Computed values

Bi2InPd6 (P-62m) was studied in MACE-MPA-0 (machine-learned potential), where its lowest zone-center optical phonon frequency (negative if imaginary) equals 36.30 cm^-1.